We ran r²SCAN+rVV10//rev-vdW-DF2 on Al(C2H5)3 on C2H5-covered, Al-terminated RuAl(100) (C2H5 coverage 4.7 nm⁻²) (1.07 nm² cell) (remark: the same calculation in rev-vdW-DF2 missed its lab check on clean surfaces) and found that its ΔE_ads (negative for stable adsorption) is -0.74 eV.